Formula & Case & Method & Bader charge of the reacting Ru atom at the transition state [e] & Bader charge of the reacting C atom at the transition state [e] & Bader charge of the reacting H atom at the transition state [e] \\
\hline
bare Ru(0001) slab & reaction Hf(OtBu)4 → C16H35HfO4* + H* (by C-H scission; Hf(OtBu)4 = tetrakis(tert-butoxo)hafnium) at a full inhibitor layer of butanethiol (bound by BuSH → C4H9S* + ½ H2; 5.7 per nm²), less one molecule per cell,, surface cell area 1.57 nm² & r2SCAN+rVV10 & 0.09 & -0.16 & -0.06 \\